Simulation summary

PBEsol predicts that Si: the Si(001) surface with 4 N and 2 H added, structure acaff8 has an energy difference ΔE with respect to the starting configuration of -5.52 eV.
r2SCAN meta-GGA gives HfO2: monoclinic HfO2 with 1 N and 1 Si added, and 1 O removed, in charge state +2, structure 9fcd82 an energy difference ΔE with respect to the starting configuration of -1.39 eV.